First-principles data

Within r2SCAN+rVV10, the reaction O-[C5H13O2Si]* + HfCp2Me2 → O-Hf(C5H5)2Me* + [C5H13O2Si]Me (HfCp2Me2 = bis(cyclopentadienyl)dimethylhafnium) at a full inhibitor layer of trimethoxy(propyl)silane (bound by Si(nPr)(OMe)3 + H* → SiC5H13O2* + CH4O; 2.8 per nm²), less one molecule per cell, on amorphous SiO₂ with 4.1 OH/nm² (1.45 nm² cell) (remark: not checked against measurements; a higher saddle may lie on the way; from a constrained structure, not a true saddle; one patch of a glass that a learned potential made; the slab has a lower form) is found to have a ΔE_TS (vs. separated reactants) of 1.52 eV and a ΔE‡ (from the adsorbed state) of 2.29 eV.